Crystal & Space group & System & Functional & Remark & Result \\
\hline
AlAs & F-43m, cubic & uniaxial strain ⊥ (110), zero transverse strain & PBEsol & - & true stress σ at a tensile strain of 18% 14.6 GPa; true stress σ at a tensile strain of 21% 15.4 GPa; true stress σ at a tensile strain of 24% 15.9 GPa; true stress σ at a tensile strain of 27% 16.0 GPa; true stress σ at a tensile strain of 30% 15.9 GPa; true stress σ at a tensile strain of 33% 15.6 GPa \\
NiAl & Pm-3m & in tension along [210], other stresses relaxed & r2SCAN & past the first instability in r2SCAN & true stress σ at a tensile strain of 45% 25.2 GPa \\
Sb2Te3 & R-3m & tetradymite structure, in tension along [0001], other stresses relaxed & r2SCAN+rVV10 & - & true stress σ at a tensile strain of 1% 0.25 GPa; true stress σ at a tensile strain of 2.5% 0.57 GPa; true stress σ at a tensile strain of 5% 0.97 GPa; true stress σ at a tensile strain of 7.5% 1.19 GPa; true stress σ at a tensile strain of 8.8% 1.26 GPa; true stress σ at a tensile strain of 10% 1.25 GPa \\
Al3Sc & Pm-3m, cubic & L12, pulled along [211], free to relax laterally and in shear & r2SCAN & - & true stress σ at a tensile strain of 15% 13.8 GPa \\
Mo3Al & Pm-3n & Cr3Si-type structure, in tension along [100], other stresses relaxed & r2SCAN & - & true stress σ at a tensile strain of 15% 36.1 GPa; true stress σ at a tensile strain of 17.5% 38.3 GPa \\
Ge & P63/mmc, hexagonal & hexagonal-diamond structure, in tension along [10-10], other stresses relaxed & PBEsol & - & true stress σ at a tensile strain of 1% 1.23 GPa; true stress σ at a tensile strain of 2.5% 3.02 GPa; true stress σ at a tensile strain of 5% 5.76 GPa; true stress σ at a tensile strain of 7.5% 8.10 GPa; true stress σ at a tensile strain of 10% 9.82 GPa; true stress σ at a tensile strain of 12.5% 11.1 GPa \\
W5Si3 & I4/mcm & W5Si3-type structure, in tension along [001], other stresses relaxed & RPBE & - & true stress σ at a tensile strain of 1% 2.99 GPa; true stress σ at a tensile strain of 2.5% 6.66 GPa; true stress σ at a tensile strain of 5% 11.7 GPa \\
SnO2 & P42/mnm, tetragonal & rutile structure, uniaxial tensile stress along [100] & RPBE & - & true stress σ at a tensile strain of 15% 14.9 GPa; true stress σ at a tensile strain of 17.5% 16.4 GPa; true stress σ at a tensile strain of 20% 17.5 GPa; true stress σ at a tensile strain of 22.5% 18.0 GPa \\